DFT results

Formula & System & Method & Remark & Minimum energy thermochemically required for the reaction at 0 K [eV] \\
\hline
gas-phase dissociative ionization e⁻ + GeMe(OMe)2 → GeMe(OMe)⁺ + OCH3 + 2 e⁻ & - & B2GP-PLYP-D3(BJ)//ωB97X-D3(BJ) & not checked against measurements & 10.35 \\
dissociative electron attachment to gas-phase SbHCl$_2$ yielding Cl⁻ and SbHCl & - & ωB97M-V//ωB97X-D3(BJ) & not checked against measurements & -0.31 \\
the gas-phase dissociative ionization e⁻ + C2H5I → CH2I⁺ + CH3 + 2 e⁻ & parent molecule: iodoethane & CCSD(T)//ωB97X-D3(BJ) & - & 12.03 \\
the gas-phase ion-pair formation e⁻ + MoCl3Br → MoCl3⁺ + Br⁻ + e⁻ & - & ωB97M-V//ωB97X-D3(BJ) & not checked against measurements & 8.49 \\
dissociative attachment process e + AlCl(NCO) → Cl + Al(NCO)⁻ in the gas phase & - & ωB97M-V//ωB97X-D3(BJ) & not checked against measurements & 2.81 \\
the gas-phase dissociative electron attachment e⁻ + InOF → InO⁻ + F & - & B2GP-PLYP-D3(BJ)//ωB97X-D3(BJ) & not checked against measurements & 1.65 \\
gas-phase ion-pair formation e⁻ + nPrOH → nPr⁺ (rearranged) + OH⁻ + e⁻ & parent molecule: 1-propanol & ωB97M-V//ωB97X-D3(BJ) & not checked against measurements & 9.36 \\
the gas-phase dissociative ionization e⁻ + MoF6 → MoF5⁺ + F + 2 e⁻ & - & B2GP-PLYP-D3(BJ)//ωB97X-D3(BJ) & not checked against measurements & 13.74 \\
gas-phase dissociative electron attachment e⁻ + ZnEt(OtBu) → Zn(OtBu)⁻ + C2H5 & - & r²SCAN-D4//ωB97X-D3(BJ) & not checked against measurements & 1.12 \\
the gas-phase dissociative electron attachment e⁻ + PtF4 → PtF3⁻ + F & - & PBE0-D3(BJ)//ωB97X-D3(BJ) & not checked against measurements & -0.61 \\
the gas-phase ion-pair formation e⁻ + GeH3(SMe) → GeH3⁺ + SMe⁻ + e⁻ & - & CCSD(T)//ωB97X-D3(BJ) & not checked against measurements & 9.32 \\
gas-phase dissociative ionization e⁻ + AlBr3(NCMe) → AlBr3 + MeCN⁺ + 2 e⁻ & NCMe: acetonitrile & CCSD(T)//ωB97X-D3(BJ) & not checked against measurements & 13.32 \\
HfF$_2$(NH$_2$)⁺ formation from gas-phase HfF$_3$(NH$_2$) (e⁻ + HfF$_3$(NH$_2$) → HfF$_2$(NH$_2$)⁺ + F + 2e⁻) & - & B2GP-PLYP-D3(BJ)//ωB97X-D3(BJ) & not checked against measurements & 14.09 \\
the gas-phase dissociative ionization e⁻ + YCl2(NEtMe) → YCl2⁺ + NEtMe + 2 e⁻ & - & r²SCAN-D4//ωB97X-D3(BJ) & not checked against measurements & 10.13 \\
gas-phase dissociative ionization e⁻ + AlMeI → AlMe + I⁺ + 2 e⁻ & - & CCSD(T)//ωB97X-D3(BJ) & not checked against measurements & 12.32 \\
the gas-phase ion-pair formation e⁻ + Sn(GeH3)Cl3 → Sn(GeH3)Cl2⁺ + Cl⁻ + e⁻ & - & PBE0-D3(BJ)//ωB97X-D3(BJ) & not checked against measurements & 7.64 \\
dissociative attachment process e + MoCl$_2$Br → Br + MoCl$_2$⁻ in the gas phase & - & r²SCAN-D4//ωB97X-D3(BJ) & not checked against measurements & 1.12 \\
the gas-phase dissociative ionization e⁻ + PHF2 → PF2⁺ + H + 2 e⁻ & - & ωB97M-V//ωB97X-D3(BJ) & not checked against measurements & 11.88 \\
gas-phase dissociative electron attachment e⁻ + GeMe3F → GeMe3 + F⁻ & - & r²SCAN-D4//ωB97X-D3(BJ) & not checked against measurements & 2.41 \\
gas-phase dissociative electron attachment e⁻ + TiEtCl2 → TiCl2 + C2H5⁻ & - & r²SCAN-D4//ωB97X-D3(BJ) & not checked against measurements & 2.82 \\
dissociative electron attachment to gas-phase CuS yielding S⁻ and Cu & - & ωB97M-V//ωB97X-D3(BJ) & not checked against measurements & 0.83 \\
gas-phase dissociative ionization e⁻ + Al(iPr)Cl2 → AlCl2 + iPr⁺ + 2 e⁻ & - & CCSD(T)//ωB97X-D3(BJ) & not checked against measurements & 10.58 \\
gas-phase ion-pair formation e⁻ + Au(CNMe) → Au⁺ + CNMe⁻ (as loosely held pieces) + e⁻ & CNMe: methyl isocyanide & B2GP-PLYP-D3(BJ)//ωB97X-D3(BJ) & not checked against measurements & 10.43 \\
the gas-phase dissociative ionization e⁻ + GaH2(NMe3) → GaH2 + NMe3⁺ + 2 e⁻ & - & CCSD(T)//ωB97X-D3(BJ) & not checked against measurements & 8.83 \\